DFT results

crystal, system, theory, remark, total energy relative to the ferroelectric orthorhombic (Pca2_1) film [meV per formula unit]
polar orthorhombic (Pca21) HfO2 with La on 6.25% of the cation sites and Ta on 6.25% of the cation sites, "epitaxial constraint: polar phase (001), biaxial strain +2%, orientation of lowest energy for this phase, 1 SQS, Hf28La2Ta2O64", r2SCAN, not checked against measurements, -11.5